Calculated properties

Formula; Symmetry; System; Method; Remark; Result
isolated Ag adatom on a 1T-SnS₂ monolayer; -; no reaction with the surface; r2SCAN+rVV10; this method missed its lab check; energy gain on adsorption of an isolated atom, E(slab) + E(free atom) − E(adatom/slab) 1.76 eV
Al₇BN₈; No. 8; Pb replacing Al (PbAl), ordered compound, not a random alloy, Wyckoff site 4b, 4 × N at d_avg = 1.90 Å; G₀W₀@r2SCAN + r2SCAN relaxation energies; "spin-orbit coupling matters here, and is left out; the host's gap may be too narrow; not converged with the cell's size; not checked against measurements"; "(+1/0) level relative to the valence band maximum 3.48 eV; acceptor ionization energy (0/-1) 3.71 eV"
Pca2₁ ZrO₂ with 6.25% Er on cation sites, compensated by vacancies on 1.56% of O sites; -; (001) film with εxx = εyy = +2% in the film plane, one Zr₃₀Er₂O₆₃ SQS supercell, homogeneous reversal, former spacer layers carrying the polarization afterwards and former polar layers acting as spacers; DFT-PBEsol; "the same calculation in r2SCAN+rVV10 missed its lab check; probably an upper bound; real films switch at far lower fields"; "theoretical intrinsic coercivity from the steepest slope of the polarization-reversal path, forward 26.7 MV/cm; Ec,int from the path's maximum slope, backward direction 24.0 MV/cm"
Pd2Si; P-62m; interstitial Cd; DFT-r2SCAN; not checked against measurements; solution energy of Cd relative to bulk Cd 0.64 eV
gas-phase abstraction reaction of Sn(CH₃)₄ with NH₂ to give Sn(CH₂)(CH₃)₃ and NH₃; -; -; PBE0-D3(BJ)//ωB97X-D3(BJ); -; enthalpy of reaction at 298 K -18.4 kJ mol⁻¹
(110) MgF₂; -; ligand transfer F* + AlCl(CH3)2 → Cl* + AlF(CH3)2, which hands Cl to a top Mg atom (originally bonded to 5 F), 1.58 nm² slab cell; HSE06-D3(BJ)//r2SCAN+rVV10; not checked against measurements; pre-reaction adsorption energy, negative for a bound state -1.99 eV
α-cristobalite SiO2(101) with 4.9 single silanols per nm²; -; reaction O-H* + BCl3 + H2O → O-BCl2* + HCl + H2O (first ligand exchange), 1.63 nm² cell; r2SCAN+rVV10; not checked against measurements; "co-adsorption energy of both molecules before reaction, negative if bound -1.56 eV; reaction energy after byproduct desorption, relative to the separated reactants -0.62 eV; ΔE from infinitely separated reactants to infinitely separated products for the best of the sites tested -0.68 eV; energy change on going from infinitely separated reactants to surface-bound products, before any desorb -1.47 eV; energy of desorption of both gaseous products 0.84 eV"
reaction Ru(C6H6)(chd)* → Ru(cyclo[CCHCHCHCHCH])(chd)* + H* on Al-terminated RuAl(100) precovered with 22.3 Ru per nm²; -; 1.61 nm² cell, chd: 1,3-cyclohexadiene; RPBE//rev-vdW-DF2; "the barrier may be far too high, as the path may not begin at the reactant's lowest pose; the program warned about an electronic state; the search may have missed a lower arrangement of the layer; a lower path, on which other bonds change too, may exist; the barrier may be too low, as DFT didn't follow the whole path; it binds differently on the clean surface"; ΔΔE_TS (covered − clean, each vs. gas phase) -3.90 eV
amorphous In-Ga-Zn oxide (In:Ga:Zn = 1:1:2); -; "O atom (bonded to 2 In, 1 Ga and 1 Zn; 2.94 Å from the defect) at an O vacancy holding two H (charge 0; as two H on metals; the missing O was bonded to 1 In, 1 Ga and 2 Zn; nearest metals In at 2.1 Å, Zn at 2.1 Å, Zn at 2.1 Å, Ga at 2.5 Å and Zn at 3.4 Å)"; DFT-r2SCAN; "such values missed their lab check; a learned potential made the glass"; "¹⁷O QCC (C_Q) 3.64 MHz; η (EFG) 0.42"
RuO2; P42/mnm; He trapped at a vacancy of O, He next to 3 Ru and 1 O; RPBE on rescaled r2SCAN geometries; "not checked against measurements; run without spin, though r2SCAN would give the crystal moments"; binding energy of interstitial helium to the vacancy excluding ZPE (positive for attraction) 1.32 eV
monoclinic hafnia; No. 14; C replacing O paired with Mg replacing Hf (CO–MgHf), charge 0, spin 1, on the O site with 3 Hf at a mean 2.08 Å, about C1 symmetry, nucleus: Hf with 6 O at 2.03 to 2.28 Å and 1 C at 2.47 Å, 2.47 Å from the atom with the most spin; PBEsol on HSE06 geometries; the ground state is unsure; spin density integrated over the atom's Voronoi cell 0.092 electrons
Ti-site Ag in amorphous Ru₅₀Ti₅₀; -; average over sites; PBEsol on r2SCAN geometries; "not checked against measurements; a learned potential made the glass; only 1 site gave a value"; formation energy of the substitutional atom, bulk Ag and Ti references 1.64 eV
clean AlN(000-1)-2×2 with Al adatoms; -; "reaction SiH2Cl2(g) → SiH2Cl* + Cl* (dissociative adsorption; SiH2Cl goes to the N rest atom and Cl to the Al adatom) at an adatom and the nearest rest atom (bare Al and bare N), 1.00 nm² cell"; r2SCAN+rVV10; not checked against measurements; "adsorption energy prior to reaction, negative for binding -1.17 eV; reaction energy with the separated reactants as the zero of energy, to the product -4.37 eV"
2H-molybdenum disulphide; No. 194; C replacing S paired with Re replacing Mo (CS–ReMo), 2H polytype, at the measured lattice, charge +1, Cs symmetry, local vibrational mode: the highest of 3; DFT-PBEsol; -; ω_harm 629 cm-1
unpassivated (110) face of rutile-structured TiO₂; -; ordered monolayer of the amine C10H6F17N (R-NH2 → RNH2*, R = 1H,1H,2H,2H-perfluorodecyl), 2-molecule cell, 2.09 molecules/nm²; optB88-vdW on rev-vdW-DF2 geometries; "not checked against measurements; sensitive to the slab's thickness"; monolayer formation energy per molecule from the uncoated substrate and the vapor (negative values favorable) -2.56 eV
reaction Co(iPr-amd)2* → Co(iPr-amd)* + iPr-amd* on Co/Si-terminated CoSi(100) precovered with 5.1 Cl per nm²; -; 1.56 nm² cell, iPr-amd: N,N'-diisopropylacetamidinate; optB88-vdW//rev-vdW-DF2; "the same calculation in rev-vdW-DF2 missed its lab check on clean surfaces' barriers; the surface itself rearranges; the layer rearranges into a higher form than its reference, and a lower one may exist; a lower path may have been missed; no saddle was found on the path"; top of the proposed energy profile, with the gas-phase reactant as the zero of energy -0.81 eV
diamond cubic Si; Fd-3m; Se on Si's site next to interstitial F, net spin 0 μB at charge +1 and 1 μB at charge 0; DD-r2SCAN; "it has rearranged away from the named sites; such values missed their lab check"; "emission FWHM at 0 K for electron capture in charge state +1 0.02 eV; luminescence band width at 0 K for capture of a hole by the defect with charge 0 0.03 eV"
the aqueous cleavage of the Hf-O bond of Hf(OSiH3)2(OH)-OSiH3 (a cluster model of a silicate of Hf) by OH⁻; -; 3 further explicit waters, etchant at 1 mol/L, hydrolysis; ωB97M-V/SMD//B3LYP-D4; "this method missed its lab check; includes the metal's uptake of water; the metal may hold too few waters; forms with a further bridge, which can be much lower, were left out"; "electronic complexation energy (reactant complex minus separated reactants) -179.4 kJ mol⁻¹; ΔE‡ for Hf–O cleavage relative to separated reactants -116.0 kJ mol⁻¹; electronic energy ΔE of the product complex referenced to the free reactants -150.3 kJ mol⁻¹"
rhombohedral perovskite LAO; -; Cr replacing Al (CrAl), ground-state structure at each charge state q; DFT-HSE06; "rough, as the host's stress is far from linear; the supercell may bias an open shell's anisotropy; not checked against measurements"; "strain derivative of the defect formation energy, dE_f/dε, for biaxial tension in the (001) plane, q = +2, EF at the VBM -25 meV/%; strain derivative of the defect formation energy for uniaxial stress along [100] (tensile strain positive), charge state +2, EF at the VBM, minimum over defect orientations -16 meV/%; formation energy change per unit tensile strain under [100] uniaxial stress, highest value over orientations, q = +2, EF at the valence band maximum 1 meV/%"
a-In-Zn-O (cation ratio In:Zn = 1:2); -; O atom (neighbours Zn at 1.92 Å (which has 4 O), Zn at 1.92 Å (4 O), Zn at 2.01 Å (4 O), Zn at 2.20 Å (4 O)), non-defective cell, melt-quench realization 3, spectrum broadened by 1 eV, photon energies calibrated using the experimental ZnO peak; r2SCAN with half a core hole; "not checked against measurements; a learned potential made the glass"; "cross section at the 1st of 3 maxima in the O K-edge NEXAFS spectrum 1.51 Mb; absolute height of the 2nd of 3 peaks in the oxygen K-edge absorption spectrum 0.86 Mb; photoabsorption cross-section σ at the 3rd of 3 O K-edge peaks 0.57 Mb"
surface reaction Mo(C₆H₆)₂(NH₃)(ads) → Mo(C₆H₆)(NH₃)(ads) + C₆H₆(ads) on Mo/N-terminated β-Mo₂N(001); -; -; rev-vdW-DF2; "this method puts whole depositions too far uphill; an adsorbate's ring lies on the surface, and has nearly left its metal; close to its periodic image, so may depend on the cell's size"; reaction energy E_rxn, non-interacting separate adsorbates -0.44 eV
zinc-blende boron phosphide; -; Pt replacing B (PtB), growth conditions chosen to minimise the dopant's formation energy, chemical potentials of -0.97 eV (Pt) and -0.26 eV (B) referenced to the elements; r2SCAN with HSE06 band edges; not checked against measurements; "E_f(q = +2, EF = E_VBM) 3.23 eV; E_f(q = +1, EF = E_VBM) 3.39 eV; E_f(q = 0, EF = E_VBM) 4.27 eV; E_f(q = -1, EF = E_VBM) 5.96 eV; E_f(q = -2, EF = E_VBM) 8.67 eV; defect formation energy E^f for a mid-gap Fermi level 4.27 eV"
adsorbate-free Si₀.₅Ge₀.₅(100)-p(2×2) (buckled dimers); -; "etch step (*Ge)2(*SiF)GeF → (*Ge)2GeF2 + *Si (F moving from its neighbour; once the site has reacted with 1 F2), A_cell = 1.22 nm²"; r2SCAN+rVV10; "this method missed its lab check on barriers; one random arrangement of the alloy"; "activation energy barrier 2.45 eV; energy barrier for the reverse reaction 0.06 eV"
*MoOCl₄ → *MoOCl₃ + *Cl on CO*-precovered Mo(321), 7.2 CO* nm⁻²; -; slab cell with a surface area of 1.11 nm²; harmonic transition-state theory on r2SCAN+rVV10//rev-vdW-DF2; "the same calculation in rev-vdW-DF2 missed its lab check on clean surfaces' barriers; the layer rearranges into a higher form than its reference, and a lower one may exist; any barrier to entering the layer is left out; may be too fast, as any rise to the separated fragments isn't counted"; base-10 logarithm of the reaction probability per incident gas molecule at 300 °C, if not blocked by the layer 0.0
Si₃H₈* → SiH₃SiH₂* + SiH₃* on Si-terminated CoSi₂(111) with 3.6 CO nm⁻² preadsorbed; -; slab cell with a surface area of 1.12 nm²; r2SCAN+rVV10//rev-vdW-DF2; "the same calculation in rev-vdW-DF2 missed its lab check on clean surfaces' barriers; an adsorbed state may be short-lived"; transition-state energy relative to the separately adsorbed products 2.09 eV
niobium monocarbide; No. 225; vacancy-mediated migration of Ag, on the Nb sublattice, in a pair with one Nb vacancy; RPBE on r2SCAN geometries; "the same calculation in r2SCAN missed its lab check; the ideal crystal is unstable in this method; an upper bound"; activation energy for diffusion with a frozen-in vacancy concentration 2.99 eV
an O vacancy in amorphous Ga-Sn oxide (Ga:Sn = 1:1); -; 12 sampled sites that can trap electrons, Fermi level at the conduction band minimum; HSE06 (relaxed in HSE06); "a learned potential made the glass; not checked against measurements"; "fraction of sites where charge state +2 has the lowest formation energy 58 %; fraction of sites where charge state 0 has the lowest formation energy 42 %"
a Ga vacancy near the interface of pseudomorphic Al0.5Ga0.5N on GaN(0001); -; 4.2 Å into the GaN from interface 2, the N face, (000-1), of GaN against Al0.5Ga0.5N, at a site bonded to 4 N; DFT-r2SCAN; "one site in one model; a broken-symmetry spin state; the same calculation in HSE06 missed its lab check"; U_eff = E(q+1) + E(q−1) − 2E(q) at q = 0 0.88 eV
tantalum nitride (01-12) surface; No. 187; WC-type structure, 16.3 Å slab, cut between atomic planes 0.42 Å apart, with N outermost on one side and Ta on the other, reconstructed in a cell of 2.94 × 11.69 Å, on the side cut with Ta outermost, for the outermost Ta atom; DFT-r2SCAN; r2SCAN probably overstates the clean faces' magnetism; "QTAIM atomic charge 0.97 e; closest Ta-N contact 2.124 angstrom; site-resolved magnetic moment 0.47 μ_B"
the reaction HCOOH* → HCO* + OH* on Ru(0001) precovered with 3.1 Me-amd per nm²; -; 1.59 nm² cell, Me-amd: N,N'-dimethylacetamidinate; harmonic transition-state theory on RPBE//rev-vdW-DF2; any barrier to entering the layer is left out; base-10 logarithm of the reaction probability per incident gas molecule at 300 °C, if not blocked by the layer -19.8
In₂O₃ (Ia-3) doped on In sites at an atomic ratio Pb/(Pb + In) = 6.25% (1.9×10²¹ cm⁻³); -; periodic array of neutral dopants, site beside 6 O, at the undoped r2SCAN lattice, a competing form, moved to the site beside 6 O, site symmetry -3; DFT-r2SCAN; not checked against measurements; "energy relative to the favored configuration with site symmetry 2 0.03 eV; mean bond distance between the lead atom and its first neighbours 2.266 angstrom; deviation of the lead position from the ideal site 0.00 angstrom"
Si₀.₇₅Ge₀.₂₅(110)/SiO₂ interface with Si₀.₇₅Ge₀.₂₅ pseudomorphically strained to Si; -; Si dangling bond (backed by three Si, a centre of the Pb family) near the interface, 0.7 Å into the Si0.75Ge0.25 from interface 2, total charge 0, reaction: Si• + H2O → Si-OH + H; HISS; "one path at one site in one model; the bonds that change differ from those named; the released atom ends up bonded, not free; the products have a lower arrangement; not checked against measurements"; EFS relative to neutral DB + H₂O(g) 0.69 eV